{"compound": "α-quartz SiO2(0001) with a silanol number of 9.7 OH/nm² (all geminal)", "system": "etch step (*O)2SiF(OH) + HCl(g) → (*O)2SiClF + H2O(g) (HCl replacing OH), cell area 1.44 nm²", "method": "rev-vdW-DF2//r2SCAN+rVV10", "remark": "not checked against measurements", "binding energy of the reactant to the surface (negative if bound) [eV]": -0.29, "E_rxn (non-interacting products minus non-interacting reactants) [eV]": 0.63, "reaction energy before product desorption (relative to isolated reactants) [eV]": 0.17, "desorption energy of the gas-phase product [eV]": 0.46}
{"compound": "biaxially strained (+3.0%) clean Si(001)-(2×1)", "system": "reaction Ge2H6(g) → GeH3* + GeH3* (dissociative adsorption; the two halves go to facing atoms of two dimer rows) at whichever two nearby dimer atoms give the lowest path (bare Si and bare Si), 2.51 nm² supercell", "method": "rev-vdW-DF2//r2SCAN+rVV10", "remark": "not checked against measurements", "binding energy before reaction (negative if bound) [eV]": -0.67, "reaction energy at the most stable site found, from separated reactants to product [eV]": -2.42}